When CoNiCuGe2 (cobalt nickel copper germanide) [Pmma] is calculated with r2SCAN (remark: metallic, and in good metals electrons carry most of the heat), the Pugh ratio (K/G) is 1.91, the P-wave velocity V_P is 5.57 km/s, the speed of sound (transverse waves) is 3.09 km/s, the mean acoustic wave velocity is 3.44 km/s, the characteristic Debye temperature Θ is 439 K and the minimum phonon thermal conductivity is 1.2 W/(m·K).